First-principles data

- Cd2 Hf1 Sb4 Sr1 Zn2 (P2/m): DFT-PBE (remark: doubtful: it includes the strain energy of another functional's geometry) alloy formation enthalpy from the P2/m parent compounds SrHfZn₄Sb₄ and SrHfCd₄Sb₄ 5.308 meV/atom